Simulation summary

Formula	Functional	Remark	Segregation energy from the same defect in bulk TaN (negative if bound) [eV]
diffusion of the interstitial Cu along the (10-13) twin boundary in WC-type TaN	r2SCAN meta-GGA	not checked against measurements	-5.60